Computed values

r²SCAN run on amorphous In-Ga-Zn oxide (In:Ga:Zn = 1:3:6), O atom (bonded to 1 Ga and 3 Zn at 1.92 to 2.03 Å), defect-free, quenched sample 8 (remark: such values missed their lab check; a learned potential made the glass) finished: NQCC C_Q for ¹⁷O = 1.97 MHz, electric field gradient asymmetry parameter = 0.82
LAK on r2SCAN geometries run on amorphous Ga-Zn oxide (Ga:Zn = 1:1), O atom (bonded to 2 Ga and 1 Zn; 1.93 Å from the defect) at an O vacancy (charge +2; the missing O was bonded to 1 Ga and 3 Zn; nearest metals Ga at 2.2 Å, Zn at 2.7 Å, Zn at 2.8 Å, Zn at 2.8 Å and Zn at 3.1 Å) (remark: such values missed their lab check; a learned potential made the glass; includes a lasting rearrangement of the glass; the sign means little, as η is near 1) finished: NQCC C_Q for ¹⁷O = -4.31 MHz